Computed values

- amorphous InGaZnO4 quenched at 3 K/ps, In atom (bonded to 6 O at 2.05 to 2.56 Å), pristine, quenched model 2: HSE06 on r²SCAN geometries (remark: such values missed their lab check, which had only other elements; a learned potential made the glass) ¹¹⁵In nuclear quadrupole coupling constant (C_Q) 330 MHz